Calculated properties

HSE06 gives the (110) surface plane of NbMnIrAl in F-43m (d<sub>slab</sub> = 10.7 Å) a magnetization M of 0.40 μB per atom. PBEsol predicts that Al at the Zn position (AlZn) (site 1 of 3) in CdZn<sub>3</sub>Se<sub>4</sub> in Cm (substituted fraction x = 1/12) has a substitution energy E<sub>sub</sub> of 0.79 eV. PBEsol gives the (10-10) surface plane of NbMoCo<sub>4</sub> in P-3m1 (d<sub>slab</sub> = 8.1 Å) (remark: doubtful) a magnetization M of 0.20 μB per atom. PBEsol gives CoPt<sub>2</sub>Si<sub>3</sub> in P2<sub>1</sub>/m a ΔH<sub>f</sub> of -0.64 eV atom⁻¹. HSE06 gives the (110) surface of Sc5S2 in C2/c (11.0 Å film) (remark: doubtful: it includes the strain energy of another functional's geometry) a surface formation energy of 1.36 J/m2. PBEsol predicts that Au<sub>2</sub>Ag<sub>3</sub>Zn<sub>6</sub> in C2/m (remark: without LO-TO splitting) has an ω<sub>max</sub>(Γ) of 218 cm⁻¹. AM05 gives MgCu<sub>2</sub>SnSe<sub>4</sub> in P-42m (remark: doubtful: it includes the strain energy of another functional's geometry) a ΔH<sub>f</sub> of -0.49 eV atom⁻¹. PBE0-1/3 predicts that Ca2CdBi2 in Cmc21 has a calculated widest DOS gap near the Fermi level E<sub>F</sub> of 1.418 eV and a calculated E<sub>gap</sub> (HOMO-LUMO) of 1.418 eV. PBEsol+DMFT gives FeGa<sub>4</sub>In in I4/mcm a largest screened d-shell local moment in the paramagnetic phase of 0.899 μB, a largest equal-time local magnetic moment of any d shell of 1.903 μB and a quasiparticle mass enhancement of 1.723. LDA predicts that a neutral S vacancy (next to 4 Cd) in MgCd5S2Se4 in R3 (24-atom cell, from the pure elements) (remark: doubtful: it includes the strain energy of another functional's geometry) has an E<sub>f</sub> of 3.30 eV. PBEsol gives the (010) surface of VCoNi2Si5 in Imm2 (5.7 Å film) a calculated band gap E<sub>g</sub> of 0.00 eV. HSE06 predicts that Ge at the Al position (GeAl) in BiAlB<sub>2</sub>O<sub>6</sub> in C2 (substituted fraction x = 1/4) has a calculated widest DOS gap near the Fermi level E<sub>F</sub> of 3.881 eV, a calculated E<sub>gap</sub> (HOMO-LUMO) of 1.280 eV, a total magnetization of the cell of 1 μB and a largest single-site spin moment (m<sub>max</sub>) of 0.197 μB.